Relaxed structures from a DFT study of a free-standing (112) film of 8 cation layers cut from tetragonal (P42/nmc) HfO2; indexed on a 3.6 × 3.6 × 5.2 Å cell, with 5 H2O taken up on each face per 36 Å² cell

They can include metastable forms, forms that only their symmetry keeps from distorting, and reference structures, such as a clean host or a free molecule. Many lattices were held, and may come from another functional. Learned potentials proposed many of the starting structures, and made any amorphous part.

A film (20 H, 16 Hf and 42 O atoms), relaxed in r2SCAN+rVV10:
78
Lattice="5.0421 0 0 0 7.2123 0 0 0 34" pbc="T T F"
O 1.875 2.177 7.005
H 0.906 2.349 7.061
H 3.647 2.797 7.35
H 1.951 1.325 7.459
O 4.448 2.531 7.83
H 4.182 1.645 8.181
H 1.87 3.805 8.182
H 3.469 6.735 8.264
H 1.448 6.028 8.766
O 3.81 0.143 8.917
O 1.91 4.464 8.893
O 1.265 7.006 8.905
H 0.246 7.114 8.97
H 0.56 2.267 9.575
H 4.919 4.767 9.578
O 1.188 2.137 10.301
O 4.439 4.786 10.415
Hf 2.56 0.417 10.623
O 3.636 2.195 10.754
Hf 2.531 3.888 10.766
O 1.896 5.808 11.274
O 4.333 0.052 11.703
Hf 5.003 2.037 12.264
Hf 0.064 5.538 12.348
O 1.753 0.937 12.54
O 1.286 3.662 12.476
O 3.813 3.921 12.635
O 1.261 5.832 14.006
O 4.273 1.524 14.059
O 3.78 6.007 14.181
Hf 2.52 4.154 14.262
Hf 2.492 0.448 14.381
O 1.748 2.37 14.861
O 4.251 3.843 15.438
Hf 5.022 5.8 15.858
Hf 0.008 2.082 16.031
O 1.235 0.238 16.07
O 1.741 4.682 16.179
O 3.754 0.44 16.281
O 1.28 2.33 17.652
O 4.277 5.348 17.672
Hf 2.497 0.707 17.92
O 3.806 2.532 17.933
Hf 2.531 4.182 17.972
O 1.74 6.105 18.392
O 4.018 0.402 19.274
Hf 0.075 5.937 19.543
O 1.236 3.966 19.552
Hf 4.941 2.359 19.737
O 1.368 0.889 19.876
O 3.741 4.391 19.93
O 3.582 2.186 21.279
O 0.878 5.719 21.443
Hf 2.394 4.293 21.468
Hf 2.153 0.749 21.746
O 1.037 2.722 21.705
O 3.306 6.322 21.902
O 0.445 0.571 22.862
O 3.685 4.149 23.041
Hf 4.8 2.482 23.306
Hf 4.781 5.925 23.309
O 2.974 1.456 23.648
O 1.045 4.293 23.722
H 2.365 1.667 24.379
H 1.746 4.236 24.379
O 3.449 6.087 24.941
H 1.945 6.406 25.036
O 0.603 1.936 25.107
O 0.95 6.558 25.167
H 0.842 0.342 25.27
H 3.782 6.701 25.604
H 3.394 4.562 25.685
H 0.675 2.591 25.817
O 3.26 3.66 26.07
H 4.05 3.553 26.625
H 0.718 5.059 26.557
H 1.733 3.966 26.902
O 0.782 4.195 26.995

A film (20 H, 16 Hf and 42 O atoms), relaxed in r2SCAN+rVV10:
78
Lattice="5.0421 0 0 0 7.2123 0 0 0 34" pbc="T T F"
O 1.691 2.156 7.01
H 0.741 2.389 7.106
H 1.756 1.291 7.446
H 3.467 2.799 7.379
O 4.257 2.705 7.937
H 1.817 3.758 8.187
H 4.137 1.802 8.324
H 3.769 6.877 8.386
H 1.667 6.006 8.732
O 1.563 7.002 8.835
O 1.895 4.413 8.898
H 0.568 7.156 8.965
O 4.107 0.27 9.055
H 0.768 2.105 9.625
H 0.152 4.684 9.623
O 1.472 2.053 10.28
O 4.58 4.898 10.351
Hf 2.778 0.423 10.691
Hf 2.758 3.867 10.691
O 3.873 2.2 10.96
O 2.072 5.776 11.138
O 4.253 0.027 12.098
O 1.481 3.627 12.293
Hf 0.363 5.599 12.254
Hf 0.124 2.056 12.531
O 1.639 0.628 12.557
O 3.978 4.162 12.722
O 3.819 1.958 14.07
O 1.151 5.459 14.123
Hf 2.62 3.989 14.262
O 1.281 2.383 14.446
Hf 2.444 0.411 14.456
O 3.543 5.946 14.725
O 0.778 0.244 15.606
Hf 5.031 2.165 16.027
O 3.756 3.817 16.066
Hf 0.024 5.641 16.078
O 3.284 1 16.327
O 1.24 4.018 16.347
O 3.809 5.908 17.717
O 0.78 1.666 17.82
O 1.287 6.11 17.928
Hf 2.514 4.266 17.967
Hf 2.542 0.548 18.141
O 3.313 2.505 18.561
O 0.774 3.978 19.137
Hf 0.031 5.9 19.617
Hf 0.002 2.194 19.736
O 3.784 0.341 19.818
O 3.291 4.824 19.939
O 1.261 0.515 19.992
O 3.751 2.427 21.363
O 1.236 2.685 21.522
O 0.769 5.411 21.458
Hf 2.459 0.809 21.65
Hf 2.562 4.31 21.733
O 3.232 6.295 22.295
O 0.626 0.539 22.723
Hf 5.034 2.459 23.232
O 3.929 4.152 23.242
Hf 5.005 5.93 23.375
O 3.126 1.56 23.583
O 1.334 4.21 23.696
H 2.644 1.584 24.419
H 1.963 4.08 24.422
H 2.277 6.445 25.028
O 0.615 1.883 25.104
O 3.755 6.202 25.081
O 1.258 6.553 25.093
H 1.076 0.319 25.231
H 4.096 6.82 25.735
H 0.656 2.542 25.814
H 3.387 4.698 25.812
O 3.123 3.811 26.161
H 0.578 5.02 26.538
H 3.923 3.544 26.642
H 1.623 3.995 26.932
O 0.654 4.167 26.99

A film (20 H, 16 Hf and 42 O atoms), relaxed in r2SCAN+rVV10:
78
Lattice="5.0421 0 0 0 7.2123 0 0 0 33.9" pbc="T T F"
O 3.183 5.791 7.004
H 4.155 5.889 7.109
H 3.047 4.91 7.375
H 1.383 6.388 7.633
O 0.596 5.924 7.954
H 3.253 0.211 8.17
H 0.952 5.047 8.228
H 1.849 3.011 8.279
H 3.757 2.367 8.779
O 3.143 0.874 8.868
O 3.968 3.35 8.895
H 4.981 3.429 8.941
O 1.445 3.549 8.968
H 4.719 5.899 9.555
H 0.776 1.754 9.715
O 4.107 5.744 10.306
O 0.829 1.147 10.463
Hf 2.74 4.013 10.64
O 1.661 5.783 10.74
Hf 2.772 0.272 10.793
O 3.397 2.193 11.307
O 0.942 3.637 11.688
Hf 0.29 5.625 12.246
Hf 0.205 1.908 12.388
O 4.025 0.048 12.518
O 1.496 0.266 12.636
O 3.522 4.543 12.55
O 4.024 2.227 14.04
O 0.991 5.084 14.054
O 1.503 2.374 14.16
Hf 2.766 0.532 14.281
Hf 2.797 4.024 14.396
O 3.493 5.953 14.913
O 0.961 0.228 15.368
Hf 0.265 2.166 15.874
Hf 0.265 5.649 15.999
O 4.048 3.834 16.126
O 3.478 1.112 16.211
O 1.533 3.962 16.246
O 0.957 1.621 17.693
O 4.053 5.983 17.658
O 1.527 6.11 17.779
Hf 2.786 4.296 17.906
Hf 2.787 0.566 18.031
O 3.482 2.504 18.538
O 0.974 3.992 18.994
Hf 0.276 5.92 19.509
Hf 0.245 2.201 19.624
O 4.025 0.358 19.746
O 1.504 0.506 19.864
O 3.514 4.86 19.851
O 4.017 2.465 21.267
O 1.505 2.685 21.389
O 1.003 5.402 21.354
Hf 2.727 0.824 21.517
Hf 2.813 4.319 21.659
O 3.464 6.307 22.217
O 0.877 0.539 22.598
Hf 0.251 2.46 23.112
O 4.183 4.162 23.164
Hf 0.22 5.932 23.265
O 3.352 1.585 23.443
O 1.588 4.201 23.599
H 3.299 0.977 24.19
H 2.2 4.045 24.349
O 3.968 6.396 24.935
O 0.627 1.858 25.036
H 2.461 6.515 24.964
O 1.449 6.595 25.01
H 1.238 0.366 25.126
H 4.372 6.931 25.627
H 0.738 2.521 25.734
H 3.477 4.896 25.675
O 3.124 4.018 25.95
H 3.914 3.559 26.275
H 0.54 5.037 26.52
H 1.641 4.054 26.795
O 0.669 4.157 26.896

A film (20 H, 16 Hf and 42 O atoms), relaxed in r2SCAN+rVV10:
78
Lattice="5.0421 0 0 0 7.2123 0 0 0 33.9" pbc="T T F"
O 1.4 2.17 6.996
H 0.468 2.406 7.151
H 1.503 1.298 7.417
H 3.191 2.902 7.579
H 1.566 3.799 8.12
O 3.915 2.869 8.224
H 3.762 7.012 8.257
H 3.949 1.902 8.477
H 1.636 6.005 8.641
O 1.576 7.009 8.734
O 1.709 4.437 8.831
H 0.59 7.182 8.881
O 4.123 0.357 8.956
H 0.773 2.018 9.555
H 0.171 4.721 9.567
O 1.495 2.015 10.189
O 4.55 4.95 10.258
Hf 2.781 3.845 10.526
Hf 2.809 0.395 10.64
O 3.88 2.188 10.917
O 2.09 5.748 11.033
O 4.288 0.009 12.025
O 1.531 3.61 12.171
Hf 0.396 5.575 12.175
O 1.673 0.604 12.474
Hf 0.163 2.054 12.452
O 4.04 4.133 12.652
O 3.858 1.939 13.992
O 1.199 5.437 14.038
Hf 2.67 3.969 14.167
Hf 2.488 0.392 14.373
O 1.32 2.374 14.353
O 3.589 5.931 14.636
O 0.819 0.228 15.518
Hf 0.029 2.15 15.941
O 3.792 3.8 15.977
Hf 0.065 5.623 15.993
O 3.324 0.981 16.244
O 1.273 3.996 16.269
O 3.85 5.889 17.631
O 0.819 1.645 17.735
O 1.327 6.092 17.843
Hf 2.553 4.248 17.882
Hf 2.581 0.53 18.057
O 3.353 2.487 18.475
O 0.815 3.959 19.056
Hf 0.07 5.881 19.532
O 3.824 0.323 19.733
Hf 0.041 2.176 19.652
O 1.301 0.498 19.909
O 3.331 4.806 19.854
O 3.789 2.408 21.277
O 1.274 2.666 21.442
O 0.807 5.393 21.374
Hf 2.497 0.791 21.568
Hf 2.6 4.293 21.648
O 3.27 6.277 22.21
O 0.666 0.521 22.641
Hf 0.03 2.441 23.151
O 3.966 4.133 23.158
Hf 5.041 5.913 23.292
O 3.172 1.533 23.505
O 1.371 4.196 23.611
H 2.674 1.583 24.331
H 2.001 4.071 24.336
H 2.315 6.422 24.945
O 0.678 1.869 25.016
O 3.792 6.172 24.999
O 1.296 6.535 25.011
H 1.12 0.302 25.147
H 0.717 2.527 25.728
H 3.449 4.659 25.729
H 4.133 6.786 25.657
O 3.196 3.773 26.088
H 0.658 5.008 26.45
H 3.998 3.528 26.579
H 1.694 3.974 26.851
O 0.727 4.156 26.904
